First-principles data

layered hexagonal phase of Al0.75Sc0.25N with an indium cation fraction of 12.5%, constrained to stay flat, zero pressure, one Al30Sc12In6N48 SQS; HSE06 on r2SCAN+rVV10 geometries (remark: not checked against measurements); ΔE relative to wurtzite 157.6 meV per formula unit
a-In–Ga–Zn–O with cation ratio In:Ga:Zn = 1:2:1, Ga atom (bonded to 4 O at 1.83 to 1.91 Å), defect-free quenched configuration #4; DFT (r2SCAN) (remark: such values missed their lab check; a learned potential made the glass); NQCC C_Q for Ga-71 -17.8 MHz; EFG asymmetry parameter η 0.77